Task: estimate the HSE06 ΔSCF on r2SCAN+rVV10 geometries result for a surface Zn atom (bonded to 3 S, and to S of the adsorbate; 0.2 Å below the adsorbate-free surface's top heavy atom) beside intact adsorbed EtSH on bare zinc-blende ZnS(110) (coverage 0.82 per nm²) (remark: its lab check passed, but had no case like this).
Answer: zinc 2p3/2 core-electron binding energy shift (ΔCEBE) from the same level in the substrate -0.13 eV

Q: What does HSE06 ΔSCF on r2SCAN+rVV10 geometries give for a surface Zn atom (bonded to 4 O, and to O of the adsorbate; 1.1 Å below the adsorbate-free surface's top heavy atom) beside the adsorbed product of the step OH* + H2O2 → OOH* + H2O on hydroxylated (0001) surface of wurtzite ZnO with 5.6 bridging OH groups per nm² (adsorbed at an areal density of 0.92/nm²) (remark: the slab has an unscreened polarization field; the slab's own field lowers the top's lines by roughly 0.2 eV against the substrate's; the product may have lower forms)?
A: The zinc 2p3/2 core-electron binding energy shift (ΔCEBE) from the same level in the substrate is 0.36 eV.

Q: What does HSE06 ΔSCF on r2SCAN+rVV10 geometries give for a Zn atom (bonded to 2 C, and to 2 O of the surface) of intact adsorbed ZnEt2 on clean m-HfO$_{2}$(001) (adsorbed at an areal density of 0.95/nm²) (remark: not checked against measurements; the surface is metastable, as it has a lower form)?
A: The ΔE$_{B}$(Zn 2p3/2) relative to Zn bonded to 2 C in gas-phase DEZ is -1.52 eV.